Calculated properties

We ran PBEsol on KMoOsO6 (P-31m) (remark: doubtful) and found that its atomic volume is 15.4 Å3/atom.
We ran PBEsol on IrCs$_2$Br$_5$ (P4/mmm) and found that its density of states within about 0.2 eV of the Fermi energy is 0.943 states/eV per atom.